When Zn2GeSiN4 in Pc, No. 7 is calculated with HSE06@PBE, the calculated band gap is 3.9 eV.